DFT results

At the r2SCAN+rVV10 level, a Hg2Cd2ZnSe5(100) slab [I-4m2] (terminated by Hg2Cd2ZnSe5 over Hg2Cd2ZnSe5, from the bulk band edges) shows an IP of 5.67 eV.
According to r2SCAN+rVV10, a Zn3BeTe4(210) slab [P-43m] (terminated by Be (out of ZnBe) over Te, a half-occupied layer of Zn and Te, from the bulk band edges) has an IP of 5.17 eV.
According to DFT-r2SCAN, a Sr3BiAlO6(010) slab [P21/c] (terminated by O over SrBi, from the bulk band edges) has an IP of 3.09 eV.
According to DFT-HSE06, an Al4SnO7(100) slab [Pmn21] (terminated by AlO over O, from the bulk band edges) has an IP of 6.99 eV.
At the DFT-r2SCAN level, a BaPtO3(11-20) slab [P63mc] (terminated by O over BaPtO, from the bulk band edges) shows an IP of 5.24 eV.
According to DFT-r2SCAN, the (011) surface of PbZrO3 [Pbam] (ending in O over O and O, from the bulk band edges) has an IP of 6.16 eV.
At the DFT-HSE06 level, a Ba8In8O19(010) slab [Cm] (terminated by Ba over In2O4, from the bulk band edges) shows an IP of 3.79 eV.
According to DFT-HSE06, a SrO2(105) slab [I4/mmm] (terminated by a half-occupied layer of SrO2 over SrO2, from the bulk band edges) has an IP of 5.11 eV.
According to DFT-r2SCAN, a MgB2C2(010) slab [Pnnm] (terminated by a half-occupied layer of Mg over BC, from the bulk band edges) has an IP of 2.41 eV.
At the DFT-HSE06 level, the (100) surface plane of sinoite (Si2ON2) (terminated by a half-occupied layer of O over Si, from the bulk band edges) shows an IP of 11.31 eV.
According to DFT-HSE06, a Hg3CdS4(101) slab [I-42m] (terminated by a half-occupied layer of Hg over S, Hg, S and Cd, from the bulk band edges) has an IP of 6.61 eV.
According to DFT-r2SCAN, a CuBSeS(010) slab [Cc] (terminated by Se over Cu, from the bulk band edges) has an IP of 5.02 eV.
At the DFT-HSE06 level, a ScInW2O8(0001) slab [P-3m1] (terminated by a half-occupied layer of In over O, from the bulk band edges) shows an IP of 7.63 eV.
At the DFT-HSE06 level, a Sr2VN3(010) slab [C2/c] (terminated by 2 Sr over 2 N, from the bulk band edges) shows an IP of 2.71 eV.
According to DFT-HSE06, the (110) surface of SrSi6N8 [Imm2] (ending in half a plane of Sr over N, from the bulk band edges) has an IP of 5.18 eV.
At the DFT-r2SCAN level, an YBO2Te(120) slab [Cmc21] (terminated by Te (out of YTe) over O, B, Y (out of YTe) and O, from the bulk band edges) shows an IP of 5.35 eV.
At the r2SCAN+U level, a CaMoO3(001) slab [P21/c] (terminated by 2 O over Ca, from the bulk band edges) shows an IP of 4.71 eV.
According to DFT-HSE06, an Ag2FeSnSe4(110) slab [Pmn21] (terminated by Sn over Se, from the bulk band edges) has an IP of 6.01 eV.
According to r2SCAN+rVV10, the (110) surface of AgGaTe2 [I-42d] (ending in Te over AgGa, from the bulk band edges) has an IP of 5.12 eV.
According to DFT-r2SCAN, a sillimanite-type LiZn(SO4)F(100) slab (terminated by O over ZnSO2, from the bulk band edges) has an IP of 8.44 eV.
At the r2SCAN+rVV10 level, a Tl2Sn2S3(100) slab [C2/c] (terminated by a half-occupied layer of S over TlSn, from the bulk band edges) shows an IP of 5.09 eV.
According to DFT-r2SCAN, a CaAgF3(100) slab [Pnma] (terminated by 2 F over AgF, from the bulk band edges) has an IP of 6.26 eV.
According to DFT-HSE06, an orthorhombic CaGeO3 perovskite(100) slab (terminated by 2 O over Ca, from the bulk band edges) has an IP of 7.96 eV.
According to DFT-r2SCAN, a SrZn2As2(10-12) slab [P-3m1] (terminated by a half-occupied layer of Sr over Zn, from the bulk band edges) has an IP of 3.16 eV.
According to r2SCAN+rVV10, the (0001) surface of Bi6GeSe10 [R-3m] (ending in Se over Bi, Se, Bi, Se, Se, Bi, Se and Ge, from the bulk band edges) has an IP of 5.67 eV.
According to DFT-HSE06, a MgZn2O3(132) slab [Imm2] (terminated by MgZn2O3 over MgZn2O3, from the bulk band edges) has an IP of 6.79 eV.
At the r2SCAN+rVV10 level, the (0001) surface of MnPd2O6 [P-31m] (ending in 3 O over MnPd2, from the bulk band edges) shows an IP of 7.86 eV.
According to DFT-r2SCAN, a Ba2PdO3(110) slab [Immm] (terminated by Ba2PdO2 over O, from the bulk band edges) has an IP of 2.87 eV.
According to r2SCAN+U, a ZnWF6(01-12) slab [R-3] (terminated by a half-occupied layer of F over 2 F and ZnW, from the bulk band edges) has an IP of 7.27 eV.
At the DFT-r2SCAN level, the (011) surface of RuSbAs [Pmn21] (ending in half a plane of Sb over Sb and Ru, from the bulk band edges) shows an IP of 4.63 eV.
At the r2SCAN+rVV10 level, a Sr3SbP(001) slab [Pnma] (terminated by 2 Sr over Sr, from the bulk band edges) shows an IP of 3.13 eV.
According to DFT-r2SCAN, a half-Heusler TaRuSb(111) slab (terminated by Ta over Ru, from the bulk band edges) has an IP of 4.14 eV.